First-principles data

Calculations on Sb4SSeTe4 (space group Cm) with HSE06+D3(BJ) yield a conduction-band effective mass of 0.18 m_0.
With HSE06, we obtain for ZnCu2SiSe2Te2 (space group C2) a conduction-band effective mass of 0.14 m_0.
Calculations on GaAlAs2 (space group P3m1) (on the lattice of GaAlP2) with HSE06 yield a conduction-band effective mass of 0.27 m_0.
Calculations on SnPb2SrTe3S (space group Pm) (uniaxially strained by +2% along [100]) with r2SCAN yield a conduction-band effective mass of 0.36 m_0.
Calculations on Al2CuPSe2 (space group I-4m2) with MS-B86bl (remark: doubtful) yield a conduction-band effective mass of 0.53 m_0.
With HSE06, we obtain for Ga2STe2 (space group Imm2) (remark: doubtful) a conduction-band effective mass of 0.31 m_0.
Calculations on Ge2ZrSnO6 (space group Pm) with r2SCAN yield a conduction-band effective mass of 1.29 m_0.
Calculations on ordered MgS0.25Te0.75 (space group P3m1) with vdW-DF-cx yield a conduction-band effective mass of 0.24 m_0.
Calculations on LaGaO3 (space group Pm-3m) with WC yield a conduction-band effective mass of 0.59 m_0.
With r2SCAN, we obtain for Na5AgAs2S8 (space group Pm) (remark: doubtful) a conduction-band effective mass of 0.46 m_0.
Calculations on 1T-SnSe2 (under biaxial strain of -0.75% in the (10-10) plane) with N12-SX yield a conduction-band effective mass of 0.36 m_0. In the lab, SnSe2 (P-3m1) shows an electron mass of 0.4 m_e (single crystal, effective mass, n-type, uncertainty 0.2).
Calculations on C2H8N6NiS2 (space group P2_1/c) with LDA yield a conduction-band effective mass of 2.35 m_0.
With r2SCAN, we obtain for AgRbCsP (space group P2_1/m) (remark: doubtful) a conduction-band effective mass of 0.37 m_0.
Calculations on B6NP5 (space group Pmm2) (+3% biaxial strain in the (001) plane, other dimensions held) with GFN1-xTB (tight binding) (remark: doubtful) yield a conduction-band effective mass of 0.55 m_0.
Calculations on Cs2SiH6 (space group Fm-3m) with HSE06 yield a conduction-band effective mass of 0.43 m_0.
Calculations on YInGaScN4 (space group Pm) with PBEsol yield a conduction-band effective mass of 0.34 m_0.
With r2SCAN, we obtain for CrSrLi2O4 (space group I-42m) a conduction-band effective mass of 2.30 m_0.
Calculations on ZrLa2PbO6 (space group R32) with PBEsol yield a conduction-band effective mass of 1.79 m_0.
Calculations on Zr2Mo3WO16 (space group P1) (-1% biaxial strain in the (001) plane) with PBEsol (remark: doubtful) yield a conduction-band effective mass of 1.86 m_0.
Calculations on Pb7S5Se2 (space group C2/m) with LDA (remark: doubtful: the gap is so narrow that the bands may be inverted) yield a conduction-band effective mass of 0.11 m_0.
Calculations on Ca4SnGeS6 (space group C2/m) with revTPSS (remark: doubtful) yield a conduction-band effective mass of 0.20 m_0.
With PBEsol, we obtain for zircon-type LuVO4 (space group I41/amd) (+3% biaxial strain in the (001) plane, other dimensions held) a conduction-band effective mass of 1.15 m_0.
Calculations on Na2SeS (space group P63mc) (-1.6% biaxial strain in the (10-10) plane) with r2SCAN yield a conduction-band effective mass of 0.44 m_0.
Calculations on Mg2Pb3S5 (space group R3m) with r2SCAN+rVV10 yield a conduction-band effective mass of 0.55 m_0.